With r2SCAN+rVV10, we obtain for trigonal Mg$_3$Bi$_2$ (remark: without LO-TO splitting) a highest-frequency Γ mode without LO–TO splitting of 242 cm^-1.